a free-standing (101) slab of polar orthorhombic (Pca21) HfO2 with 5 cation layers (polar axis along c, clean surfaces) was studied in r2SCAN+rVV10 (remark: not checked against measurements; includes the effect of the field from its faces' net charge; it may have no barrier to the lower form; only metastable), where its slab energy in excess of the bulk crystal divided by the total area of both surfaces equals 2.407 J/m^2, its energy above the bulk monoclinic (P21/c) polymorph equals 1138.2 meV per cation and its E_rel with respect to the lowest minimum located for this film equals 104 meV per cation.
a vacuum-separated Hf0.5Zr0.5O2 (100) slab containing 3 cation planes and constructed from the tetragonal structure (space group P42/nmc) (Miller indices referred to a 3.6 × 3.6 × 5.2 Å cell, alternating Hf and Zr planes, clean surface) was studied in PBEsol on r2SCAN+rVV10 geometries (remark: not checked against measurements; the film left that phase as it relaxed, and what it became depends on the search), where its slab energy in excess of the bulk crystal divided by the total area of both surfaces equals 1.404 J/m^2, its energy above the bulk monoclinic (P21/c) polymorph equals 1190.0 meV per cation and its absolute electrostatic potential energy difference between the vacuum regions on either side of the slab equals 0.09 eV.
Within LDA on r2SCAN+rVV10 geometries, a substrate-free brookite-type TiO2 film ((001) orientation, 2 cation layers) (pristine surface, indexed using lattice parameters 9.2, 5.4 and 5.1 Å) (remark: not checked against measurements; the film left that phase as it relaxed, and what it became depends on the search) is found to have a slab energy in excess of the bulk crystal divided by the total area of both surfaces of 0.915 J/m^2 and an absolute electrostatic potential energy difference between the vacuum regions on either side of the slab of 0.00 eV.
Within r2SCAN on r2SCAN+rVV10 geometries, a wurtzite GaN (0001) slab model (space group P63mc, 5 cation layers, no substrate) (no adsorbates) (remark: not checked against measurements; unsure, as the film's gap is nearly or fully closed in r2SCAN+rVV10; includes the effect of the field from its faces' net charge; it may have no barrier to the lower form; only metastable) is found to have a slab energy in excess of the bulk crystal divided by the total area of both surfaces of 3.241 J/m^2 and an E_rel (ref. bulk WZ, P63mc) of 710.8 meV per cation.